Simulation summary

With r²SCAN with HSE06 band edges, we obtain for Ba vacancy in Ba2SrO3 (space group Immm) a zero-phonon energy for electron capture at a centre of charge -1 of 2.85 eV, a structural relaxation energy after a defect of charge -1 captures an electron of 0.85 eV, a mean phonon energy ħω for electron capture at q = -1 of 33 meV, a lower limit of the Huang-Rhys parameter for electron capture at q = -1 of 25.9, a classical activation energy for non-radiative electron capture by a centre of charge -1 of 1.16 eV and a peak emission energy E_em for electron capture at charge -1 (if radiative) of 1.99 eV. Calculations on the (100) surface of ScGe2TaO8 (space group I-4m2) (ending in O over O and ScGe2TaO4) with r2SCAN meta-GGA yield an E − E_VBM of occupied surface states of 0.51 eV, a depth of empty surface states below the conduction band minimum of 0.18 eV and an isotropic surface stress f (tensile positive) of 3.4 N/m. Calculations on the (0001) surface of Y5Si3 (space group P63/mcm) (ending in half a plane of Y over Y3Si3) with r2SCAN meta-GGA yield a surface relaxation Δz of the outer Y atoms (relative to the slab center, outward positive) of -0.16 Å. With r²SCAN+rVV10, we obtain for monoclinic Tl₄S₃ (110) (space group No. 14) (3 Tl termination above TlS₂) a computed surface band gap of 1.01 eV. Calculations on a self-trapped electron in BaGa2As2 (space group P21/c) with r²SCAN+rVV10 (remark: no self-trapped carrier was found) yield a trapping energy of 0.00 eV. With r²SCAN+rVV10, we obtain for orthorhombic Rb₃TlO₂ (space group No. 59) an average volume per atom of 27.0 Å³ per atom. With r2SCAN meta-GGA, we obtain for rock-salt ScP (110) (half a layer of ScP termination above ScP) an isotropic surface stress f (tensile positive) of 0.8 N/m. Calculations on the Pᵢ defect in NaCl-type LaP with r²SCAN+rVV10 with HSE06 band edges (remark: further charges may be stable) yield a transition level ε(3+/2+) measured from the VBM of 0.12 eV, a transition level ε(3+/2+) measured down from the CBM of 0.01 eV, a transition level ε(2+/+) measured from the VBM of 0.12 eV, a transition level ε(2+/+) measured down from the CBM of 0.01 eV, a transition level ε(+/0) measured from the VBM of 0.12 eV and a transition level ε(+/0) measured down from the CBM of 0.00 eV. With HSE06 hybrid DFT, we obtain for the Br_Se defect in tetragonal In₂TeSe₄ (space group No. 87) a transition level ε(+/-) measured from the VBM of 1.48 eV and a transition level ε(+/-) measured down from the CBM of 0.57 eV. Calculations on the Pt_Si–Si_Pt double antisite in tetragonal EuPt₂Si₂ (space group No. 129) (charge: 0) with r2SCAN meta-GGA yield a swap energy ΔE_swap for two nearby atoms of 1.56 eV. Calculations on rhombohedral Sn₃Se₄ (011̄8) (space group No. 166) (Sn termination above Se) with r²SCAN+rVV10 yield a surface relaxation Δz of the outer Sn atoms (relative to the slab center, outward positive) of -0.24 Å. Calculations on Sb on Te's site in CdAlSbTe (space group R3m) with r²SCAN+rVV10 with HSE06 band edges yield an unpaired electron number in the q = 0 state of 1 and an unpaired electron number in the q = -1 state of 0.00. With r2SCAN meta-GGA, we obtain for the (100) surface of orthorhombic LaYO3 (space group Pnma) (ending in 2 O over LaO) a computed surface band gap of 3.59 eV. Calculations on the (11-20) surface of Ca3IrIn3Sn2 (space group P-62m) (ending in half a plane of In over 2 In) with r2SCAN meta-GGA yield an E_vac − E_F of 4.28 eV. With r2SCAN meta-GGA, we obtain for the (10-10) surface of La3FeAl3Ge2 (space group P-62m) (ending in La over Ge) a surface relaxation Δz of the outer La atoms (relative to the slab center, outward positive) of -0.03 Å. Calculations on a self-localized hole in rhombohedral LiSbF₆ (space group No. 148) with r2SCAN meta-GGA yield a trapping energy of 1.75 eV, an energy level above the valence band maximum of 4.68 eV and a lattice distortion energy of 2.93 eV.